Simulation summary

Formula; Space group; System; Functional; Remark; Result; measured
Au5AgSi; P4/mmm; neutral Ag interstitial, 28-atom cell, from the pure elements; PET-OMAD-S (machine-learned potential); -; formation energy 0.8 eV; -
Ti₂NbZn₃; P4/mmm, No. 123; (110) surface, 6.0-Å-thick slab; DFT (LDA); -; work function 4.2 eV; -
LaAu₂ZnGa₂; P3̄m1, No. 164; (112̄0) surface, 8.8-Å-thick slab; r²SCAN+D3(BJ)-ATM; -; calculated band gap 0.0 eV; -
Pb4F7I; Cmcm; neutral F vacancy (11-fold site), 24-atom cell; optB88-vdW; -; "calculated widest gap near the Fermi level 2.284 eV; calculated gap between filled and empty levels 0.038 eV"; -
Sc₄BiS₃; Pmmm, No. 47; -; DFT-PBEsol; -; density of states within about 0.4 eV of the Fermi level 0.507 states/eV per atom; -
PtAuAg₂; R3̄m, No. 166; -; EAM (force field); -; bulk modulus 156 GPa; -
Co2PtNi; I4/mmm; (100) surface, 7.2 Å film; DFT (r2SCAN); -; calculated band gap 0.0 eV; -
Ag₂SnSTe₂; Cm, No. 8; Se_Te defect, 1 of 12 replaced; TM; -; calculated gap between filled and empty levels 0.040 eV; -
ScAgSe₂; P3̄m1, No. 164; Hf_Sc defect, 1 of 9 replaced; rSCAN; -; "calculated widest gap near the Fermi level 0.930 eV; calculated gap between filled and empty levels 0.000 eV"; -
CoSnPb; P4/mbm, No. 127; -; vdW-DF-cx; doubtful: it includes the strain energy of another functional's geometry; formation energy 0.2 eV/atom; -
Ca₃PdIn₃Ge₂; P6̄2m, No. 189; (101̄0) surface, 12.6-Å-thick slab; GAM; -; work function 3.1 eV; -
Cr₃N; P6₃22, No. 182; (112̄0) surface, 9.2-Å-thick slab; DFT (r2SCAN); -; surface energy 3.0 J/m2; -
Sc2CrF8; C2/m; (110) surface, 10.2 Å film; DFT-PBEsol; -; largest spin moment on one atom 3.172 μB; -
Zr₂InAl; I4/mmm, No. 139; (100) surface, 8.6-Å-thick slab; hybrid DFT (HSE06); -; calculated band gap 0.0 eV; -
VB; Pnma, No. 62; -; hybrid DFT (HSE06); -; bulk modulus 305 GPa; -
Mn₃Co₂IrSi₆; C2/m, No. 12; -; DFT (LDA); -; density of states within about 0.4 eV of the Fermi level 0.419 states/eV per atom; -
HfRu₃C; Pm3̄m, No. 221; Hf_Ru⁰ defect, 40 atoms/cell; DFT (r2SCAN); -; density of states within about 0.4 eV of the Fermi level 0.350 states/eV per atom; -
MgPd₃In₃; R3̄m, No. 166; Pb_In defect, 1 of 12 replaced; DFT (r2SCAN); -; "lattice constant a 9.152 Å; lattice constant c 5.572 Å; mean distance from the doped site to its 6 nearest neighbours 2.864 Å; change in volume per atom 0.999 %"; -
geikielite (MgTiO₃); -; -; hybrid DFT (HSE06); -; "calculated widest gap near the Fermi level 5.370 eV; calculated gap between filled and empty levels 5.370 eV"; band gap 3.7 eV (298 K)
Ag₃Cu₂Al₂; R3m, No. 160; (112̄0) surface, 4.2-Å-thick slab; EAM (force field); -; surface energy 1.3 J/m2; -
HfPtAl; P6̄2c, No. 190; -; OFR2; -; density of states within about 0.4 eV of the Fermi level 0.393 states/eV per atom; -
CaHfSiO₅; C2/c, No. 15; -; hybrid DFT (HSE06); -; "calculated widest gap near the Fermi level 6.677 eV; calculated gap between filled and empty levels 6.677 eV"; -
Ag3SnSe4; Fmm2; -; hybrid DFT (HSE06); -; volume 27 Å³/atom; -
SrPt2GaAl; I-4m2; Au substituting for Pt, 1 in 10; DFT (r2SCAN); -; density of states within about 0.4 eV of the Fermi level 0.438 states/eV per atom; -
HfSnTe₂; P4mm, No. 99; -; r²SCAN+rVV10; -; "density 8.723 g/cm³; mean distance to the nearest neighbour 3.043 Å; mean distance from Hf to its 9 nearest neighbours 3.077 Å; mean distance from Sn to its 9 nearest neighbours 3.092 Å"; -
Rb₂CaZn₂Se₄; C2/m, No. 12; (010) surface, 8.2-Å-thick slab; DFT (r2SCAN); -; electron affinity 2.5 eV; -
RbK₂SbBr₆; R3, No. 146; V_Sb⁰ defect, 40-atom cell, μ_i = μ_i(pure element); AM05; doubtful: it includes the strain energy of another functional's geometry; formation energy 5.2 eV; -
Co₂Ag₃Cu; P3m1, No. 156; (112̄0) surface, 5.4-Å-thick slab; DFT (r2SCAN); -; "density of states within about 0.2 eV of the Fermi level 0.431 states/eV per atom; spin polarisation near the Fermi level -31.86 %; largest spin moment on one atom 2.088 μB"; -
LaYSc₂O₆; Pmn2₁, No. 31; -; DFT-PBEsol; -; volume 13 Å³/atom; -
NbMnPt₁₄; P4/mmm, No. 123; V_Pt⁰ defect (site 2 of 5), 32 atoms/cell; DFT-PBEsol; -; "density of states within about 0.4 eV of the Fermi level 1.042 states/eV per atom; spin polarisation near the Fermi level 9.43 %; largest spin moment on one atom 3.654 μB"; -
MgMnAu₁₄; P4/mmm, No. 123; Hᵢ⁰ defect, 32-atom cell, μ_i = μ_i(pure element); PET-OMat-S (machine-learned potential); -; formation energy 0.9 eV; -
Nb₃B₂; P4/mbm, No. 127; Y_Nb defect (6-fold site), 1 of 18 replaced; DFT (r2SCAN); -; density of states within about 0.4 eV of the Fermi level 0.360 states/eV per atom; -